Computed values

At the r2SCAN+rVV10 level, strontium bismuth selenide (SrBi2Se4) (R-3m, rhombohedral) (for T = 300 K) shows an ω at 50% κph accumulation (100 nm grains) of 44 cm^-1 and an ω at 90% κph accumulation (100 nm grains) of 122 cm^-1.

According to r2SCAN+U, Co10Ge3O16 (R-3m, rhombohedral) (for T = 600 K) has an ω at 50% κph accumulation (100 nm grains) of 89 cm^-1 and an ω at 90% κph accumulation (100 nm grains) of 190 cm^-1.

At the r2SCAN+rVV10 level, AlGeTe3 (P-31m, trigonal) (for T = 300 K) shows an ω at 50% κph accumulation (100 nm grains) of 43 cm^-1 and an ω at 90% κph accumulation (100 nm grains) of 81 cm^-1.

At the r2SCAN level, TlTi2(PO4)3 (R-3c) (at 300 K) shows an ω at 50% κph accumulation (100 nm grains) of 161 cm^-1 and an ω at 90% κph accumulation (100 nm grains) of 387 cm^-1.

According to r2SCAN, LaTiAsO2 (Cmcm, orthorhombic) (for T = 300 K) has an ω at 50% κph accumulation (100 nm grains) of 99 cm^-1 and an ω at 90% κph accumulation (100 nm grains) of 220 cm^-1.

At the r2SCAN level, Sr2SnO(PO4)2 (C2/c, monoclinic) (for T = 300 K) shows an ω at 50% κph accumulation (100 nm grains) of 81 cm^-1 and an ω at 90% κph accumulation (100 nm grains) of 320 cm^-1.

At the r2SCAN+rVV10 level, strontium calcium sulfide (Sr3CaS4) (Cmmm, orthorhombic) (for T = 600 K) shows an ω at 50% κph accumulation (100 nm grains) of 78 cm^-1 and an ω at 90% κph accumulation (100 nm grains) of 155 cm^-1.

According to r2SCAN+rVV10, PdSiSeS2 (C2/m, monoclinic) (for T = 600 K) has an ω at 50% κph accumulation (100 nm grains) of 71 cm^-1 and an ω at 90% κph accumulation (100 nm grains) of 182 cm^-1.

According to r2SCAN, BaTh(PO4)2 (C2/c, monoclinic) (for T = 300 K) has an ω at 50% κph accumulation (100 nm grains) of 51 cm^-1 and an ω at 90% κph accumulation (100 nm grains) of 280 cm^-1.

According to r2SCAN, EuAl3(BO3)4 (C2) (at 300 K) has an ω at 50% κph accumulation (100 nm grains) of 158 cm^-1 and an ω at 90% κph accumulation (100 nm grains) of 364 cm^-1.

According to r2SCAN, magnesium zinc oxide (MgZn3O4) (Cm, monoclinic) (for T = 300 K) has an ω at 50% κph accumulation (100 nm grains) of 99 cm^-1 and an ω at 90% κph accumulation (100 nm grains) of 210 cm^-1.

At the r2SCAN+U level, SrFe2(P2O7)2 (P-1, triclinic) (for T = 300 K) shows an ω at 50% κph accumulation (100 nm grains) of 95 cm^-1 and an ω at 90% κph accumulation (100 nm grains) of 288 cm^-1.